Computed values

perovskite-type CdZrO$_3$, R3c symmetry, under stress-free conditions by PBEsol (remark: not checked against measurements) => lowest optical phonon frequency ω(Γ) for the 20-atom cell with no LO-TO correction 64 cm^-1, highest zone-centre optical phonon frequency in the 20-atom cell without LO-TO splitting 738 cm^-1